formula & system & functional & remark & result \\
\hline
zircon-type ZrSiO$_{4}$ & F$_\text{O}$-Vac$_\text{Si}$ pair, 0 charge state, S = 1/2, symmetry close to Cs & PBEsol on HSE06 geometries & - & N↑ − N↓ summed over all F atoms 0.00 electrons; N↑ − N↓ summed over all O atoms 1.02 electrons; N↑ − N↓ summed over all Si atoms 0.00 electrons; N↑ − N↓ summed over all Zr atoms -0.02 electrons \\
monoclinic HfO$_{2}$ & Nb$_\text{Hf}$-F$_\text{i}$ pair, spin-1/2 center with charge +1 and roughly C1 symmetry & hybrid DFT (HSE06) & - & N↑ − N↓ summed over all F atoms 0.09 electrons; N↑ − N↓ summed over all Hf atoms -0.02 electrons; N↑ − N↓ summed over all Nb atoms 0.00 electrons; N↑ − N↓ summed over all O atoms 0.93 electrons \\
m-ZrO$_{2}$ & N$_\text{O}$-F$_\text{i}$ pair, charge state -1, total spin 1/2, O site with CN = 3 (avg. O–Zr 2.09 Å), point group ≈ C1 & DD-PBE0 on HSE06 geometries & this charge is never the stable one & N↑ − N↓ summed over all F atoms 0.08 electrons; N↑ − N↓ summed over all N atoms 0.79 electrons; N↑ − N↓ summed over all O atoms 0.12 electrons; N↑ − N↓ summed over all Zr atoms 0.01 electrons \\